r2SCAN predicts that CrPS (P213, #198) has a normalized volume derivative of the magnetic moment, (V/M)(dM/dV) of 0.45 and a bulk modulus (K) of 107 GPa.
r2SCAN gives Mn3Pd12Ge (P4/mmm, #123) a normalized volume derivative of the magnetic moment, (V/M)(dM/dV) of 0.35 and a bulk modulus (K) of 165 GPa.
r2SCAN gives FeGeO (Amm2, #38) a normalized volume derivative of the magnetic moment, (V/M)(dM/dV) of 0.40 and a bulk modulus (K) of 94.2 GPa.
r2SCAN predicts that La3ZnSn3 (C2/m) has a normalized volume derivative of the magnetic moment, (V/M)(dM/dV) of 0.12 and a bulk modulus (K) of 58.4 GPa.
r2SCAN+U gives Sr3LaV4O12 (I4/m, #87) a normalized volume derivative of the magnetic moment, (V/M)(dM/dV) of 0.61 and a bulk modulus (K) of 186 GPa.
r2SCAN gives La3MgFe8 (R3m) a normalized volume derivative of the magnetic moment, (V/M)(dM/dV) of 0.73 and a bulk modulus (K) of 82.2 GPa.
r2SCAN predicts that Ta2Nb5V (I4/mmm, #139) has a normalized volume derivative of the magnetic moment, (V/M)(dM/dV) of 4.17 and a bulk modulus (K) of 169 GPa.
r2SCAN gives Sc4Ga3Al (Pmm2, #25) a normalized volume derivative of the magnetic moment, (V/M)(dM/dV) of 0.09 and a bulk modulus (K) of 78.7 GPa.
r2SCAN predicts that CrV2S4 (C2/m, #12) has a normalized volume derivative of the magnetic moment, (V/M)(dM/dV) of 0.68 and a bulk modulus (K) of 83.0 GPa.
r2SCAN+U predicts that Co2P3O10 (P-1, #2) has a normalized volume derivative of the magnetic moment, (V/M)(dM/dV) of 0.02 and a bulk modulus (K) of 42.3 GPa.
r2SCAN gives Ni8Al (I4/mmm, #139) a normalized volume derivative of the magnetic moment, (V/M)(dM/dV) of 1.28 and a bulk modulus (K) of 210 GPa.
r2SCAN gives Ba3Fe3N5 (P-1, #2) a normalized volume derivative of the magnetic moment, (V/M)(dM/dV) of 0.71 and a bulk modulus (K) of 73.3 GPa.